Simulation summary

Formula & System & Theory & Remark & Stable charge from the valence band maximum to the conduction band minimum of Si$_{0.25}$Ge$_{0.75}$ [e] \\
\hline
a Ge dangling bond (backed by two Si and one Ge) with added H near the interface of SiO2 on relaxed Si0.25Ge0.75(001) & 0.9 Å into the Si0.25Ge0.75 from interface 1 & r²SCAN & one site in one model; shallow levels aren't counted; a lower structure may be missing & 0.00 \\